formula; symmetry; functional; remark; computed bandgap [eV]; experiment
boyleite (ZnSO₄·4H₂O); -; HSE06; -; 6.9; -
Ba4MnSn3O12; Im-3m; r2SCAN+U; -; 1.6; -
rubidium sodium cerium sulfide (RbNaCeS₃); P2₁/m; r2SCAN+rVV10; -; 1.2; -
La-Cu-Ga compound La₃Cu₄Ga₇; C2/m; r²SCAN; -; 0.0; -
rubidium copper magnesium telluride (RbCuMgTe₂); Cmme; HSE06; -; 2.9; -
sodium cerium neptunium sulfide (Na₂Ce₂NpS₆); C2/m; HSE06; -; 2.3; -
calcium cerium thorium nitride (Ca₂CeThN₄); P2/m; HSE06; -; 2.2; -
yttrium scandium zirconium nitride (Y₂ScZrN₄); P2/m; r²SCAN; -; 0.0; -
thallium strontium chromium chloride (TlSrCrCl₆); P3̄1c; r2SCAN+U+rVV10; -; 2.2; -
cesium potassium antimonide (Cs₂KSb); P6₃/mmc; HSE06; -; 0.8; -
thallium actinium neptunium telluride (Tl₃AcNp₂Te₆); C2/m; HSE06; -; 1.2; -
Mo-Ni-Cu compound Mo₂Ni₆Cu; P4₂/mnm; r²SCAN; -; 0.0; -
C2H10CeCl3O3; P-1; HSE06; -; 4.7; -
lithium thallium thulium chloride (Li₂TlTmCl₆); R3̄; HSE06; 4f levels left out; 5.6; -
Y-Al compound Y₂Al₃; Immm; r²SCAN; -; 0.0; -
CaPtGeSi₂; I4mm; HSE06; -; 0.0; -
CuZnAs; P63mc; HSE06; -; 0.1; -
thallium strontium yttrium bromide (TlSr₂YBr₈); P2/m; HSE06; -; 4.3; -
potassium barium gold sulfide (KBaAuS₂); P2/c; HSE06; -; 3.2; -
Nb3Ga2; P4/mbm; r²SCAN; -; 0.0; -
rubidium barium vanadium fluoride (Rb₂BaV₃F₁₂); C2/m; r2SCAN+U; -; 0.0; -
Na₂PaSb₂Se₆; C2/m; r2SCAN+rVV10; -; 0.7; -
Na3ScCr2O6; C2/m; HSE06; -; 5.1; -
lithium platinum oxide (Li₄Pt₃O₈); R3̄m; HSE06; -; 3.2; -
RbMoO₃(IO₃); Pna2₁; r²SCAN; -; 2.8; band gap 3.1 eV (approximate)
RbNa(O₂)₂; P1̄; HSE06; -; 2.2; -
Mn3FeAsP3; Pm; HSE06; -; 0.0; -
thallium silver neptunium chloride (TlAgNpCl₆); P3̄1c; HSE06; -; 2.6; -
silver bismuth fluoride (AgBi₂F₈); C2/m; HSE06; -; 1.8; -
Sr₂As₂O₇; C2/m; HSE06; -; 5.5; -
CaAgVO4; P21/m; HSE06; -; 4.3; -
C8H7NO6; P21/m; HSE06; -; 4.2; -